Q: What does r2SCAN give for a (101)-oriented surface of tetragonal ZrNiGa₂ [I4mm, tetragonal] (outermost layer 3 Zr, subsurface 2 Ni)?
A: The work function is 3.90 eV.

Q: What does r2SCAN give for a (010)-oriented surface of monoclinic Pd₉Te₄ [P2₁/c, monoclinic] (outermost layer 2 Pd, subsurface Pd and, on the other side, outermost layer Pd, subsurface Pd, Pd and Pd)?
A: The mean surface energy is 0.74 J/m² and the mean tensile surface stress averaged over directions is 0.8 N/m.

Q: What does r2SCAN+rVV10 give for a (001)-oriented surface of triclinic Ba₂AlS₄ [P1̄, triclinic] (outermost layer Ba, subsurface S)?
A: The filled surface states above valence top is 0.26 eV and the tensile surface stress averaged over directions is 0.2 N/m.

Task: estimate the r2SCAN result for a (100)-oriented surface of tetragonal Th₂Pd₂In [P4/mbm, tetragonal] (outermost layer In, subsurface Pd).
Answer: work function 4.12 eV

Q: What does r2SCAN give for BaNb2V2O11 [R-3m]?
A: The calculated least direct gap is 2.62 eV.

Task: estimate the r2SCAN+rVV10 result for a substitutionally disordered alloy of Ag₀.₈₇₅Cu₀.₁₂₅AlTe₂ [I4̄2d, tetragonal].
Answer: volume 29.8 Å³ per atom

Q: What does r2SCAN with HSE06 band edges give for Al on Hf's site in HfTiO4 [P2/c] (remark: further charges may be stable)?
A: The transition level above valence band (0/-1) is 0.88 eV and the transition level below conduction band (0/-1) is 3.95 eV.

Q: What does r2SCAN give for a pair made of a magnesium atom occupying a zirconium lattice site and a lanthanum atom occupying a zirconium lattice site in baddeleyite (ZrO₂) (remark: the host may rearrange around La_Zr–Mg_Zr(+1); a lower state of La_Zr–Mg_Zr(+1) may be missing; the host may rearrange around La_Zr–Mg_Zr(0))?
A: The transition level above valence band (+1/0) is 0.08 eV.